Calculated properties

orthorhombic Al₂In₂NPAs₂ in Pmm2, #25 by PET-OMAD-S (machine-learned potential) → formation energy referenced to the Pmm2 phases of In₄NPAs₂ and Al₄NPAs₂ 35.57 meV per atom